Simulation summary

Crystal, Space group, Theory, Spin polarization P of the electric current (P < 0 for minority spin) [%], Minimum plasma frequency over all directions [eV], Intraband plasma frequency maximised over crystal directions [eV], ρ × λ [10⁻¹⁶ Ω m²], Resistivity times electron mean free path along the axis where the product is smallest [10⁻¹⁶ Ω m²], ρλ figure of merit along the least favorable axis [10⁻¹⁶ Ω m²]
orthorhombic Ni3 Pa2 Pr1, "Cmcm, #63", DFT-r2SCAN, 0.00, 2.67, 3.04, 15.6, 13.8, 18.6